DFT results

Formula, Symmetry, System, Functional, Remark, Result, experiment
InSb, Cmcm, -, DFT (PBEsol), -, energy of formation -0.02 eV/atom, "InSb (zincblende, F-43m): formation enthalpy -30.5 kJ/mol (300 K)"
VPtSe2Te2, P2/m, -, rev-vdW-DF2, -, volume 23.6 Å³/atom, -
Cd2ZnTe3, P3m1, P3m1 order with 17% unlike pairs, DFT (PBE), -, density 5.478 g/cm³; mean distance to the nearest neighbour 2.780 Å; lattice constant a 4.564 Å; lattice constant c 22.62 Å, -
Pb2SnTiO6, Amm2, +1% biaxial strain in the (001) plane, r²SCANh, -, computed smallest direct gap 3.350 eV, -
ordered Ge0.25Si0.75O2, "C2/m, monoclinic", -, HSE06@PBE, -, computed smallest direct gap 5.919 eV, -
ordered AlP0.4As0.6, "R3m, rhombohedral", -, DFT (r2SCAN), without LO-TO splitting, top optical phonon 461 cm-1, -
TiMo5, "P4/mmm, tetragonal", uniaxial strain ε = +2% along [100], DFT (PBEsol), "doubtful: the k-mesh, or the interpolation on it, may be too coarse", density of states within about 0.2 eV of the Fermi level 0.557 states/eV per atom, -
AuSbSeTe, "P3m1, trigonal", in the AgSbSeTe lattice, DFT (PBE), -, mean distance to the nearest neighbour 2.942 Å; mean distance from the Au site to its 8 nearest neighbours 3.069 Å, -
Ag3CuAu2Sn2, "Pm, monoclinic", -, PET-OMat-S (machine-learned potential), -, bulk modulus 75 GPa, -
Ca3Ga, "Fm-3m, cubic", in the Sr3Ga lattice, DFT (PBEsol), -, mean distance to the nearest neighbour 3.603 Å; mean distance from the Ca site to its 8 nearest neighbours 3.603 Å, -
WNbO4, "Cmmm, orthorhombic", "+4.5% biaxial strain in (001), no Poisson relaxation", PET-MAD-S 1.6 (machine-learned potential), -, "energy relative to the unstrained cell 84.86 meV/atom; mean in-plane stress, positive in tension 24.46 GPa", -
AlB2N2P, Cm, -, DFT (r2SCAN), doubtful, hole mass (harmonic mean over directions) 0.499 m_e, -
Ti2Ni2AlSb, "R3m, rhombohedral", -, PET-OMat-S (machine-learned potential), -, bulk modulus 117 GPa, -
PbCdO2, "P4/nmm, tetragonal", -, DFT (PBE), doubtful: it includes the strain energy of another functional's geometry, energy of formation -0.92 eV/atom, -
rock-salt AgCl, "Fm-3m, cubic", +0.8% equibiaxial strain in (111), DFT (r2SCAN), -, lowest optical phonon at the zone centre (negative if imaginary) 113.7 cm⁻¹, -
Mg2AsCl, "R3m, rhombohedral", -, vdW-DF, -, lowest optical phonon at the zone centre (negative if imaginary) 47.70 cm⁻¹, -